Computed values

LaAu4In3 in R-3m, #166 by r²SCAN -> electrons per atom (filled shells, In 5s) 1.3, band centre from the Fermi level (filled shells, In 5s) -5.66 eV, electrons per atom (filled shells, In 5p) 2.2, band centre from the Fermi level (filled shells, In 5p) -3.68 eV
Ni9Al3C in P4/mmm, #123 by r²SCAN -> field gradient Vzz (C) 0.25 ×10²¹ V/m², field gradient's asymmetry (C) 0.00